Task: estimate the r2SCAN meta-GGA result for Zn at the symmetric [11̄00] tilt grain boundary with (112̄2) boundary plane in hcp Ru (preferred segregation site, areal solute density 1/0.95 nm⁻²).
Answer: d_min(Zn-Ru) at the Zn solute 2.63 Å, net atomic charge of the Zn solute (Bader) 0.32 e and Voronoi cell volume of the Zn solute 14.6 Å^3

Q: What does r2SCAN meta-GGA give for Zn at the coincidence interface of Ru(0001) with β-Si3N4(0001) (most stable site, one solute atom per 1.58 nm², matched at 25:3 surface cells, rotated by 30°, Si3N4 strained by 2.6% and 2.6%) (remark: an idealized interface, with no sites tried inside the Si3N4)?
A: The d_min(Zn-Ru) at the Zn solute is 2.61 Å, the d_min(Zn-N) at the Zn solute is 3.09 Å, the net atomic charge of the Zn solute (Bader) is 0.38 e and the Voronoi cell volume of the Zn solute is 15.5 Å^3.

Q: What does r2SCAN meta-GGA give for Zn substituting for Ru at the Σ3 (112)[1-10] symmetric tilt grain boundary in CsCl-type RuAl (most stable site, one solute atom per 0.87 nm²) (remark: the host has moments that may be an artifact)?
A: The d_min(Zn-Ru) at the Zn solute is 2.58 Å, the d_min(Zn-Al) at the Zn solute is 2.61 Å, the net atomic charge of the Zn solute (Bader) is -0.25 e and the Voronoi cell volume of the Zn solute is 14.2 Å^3.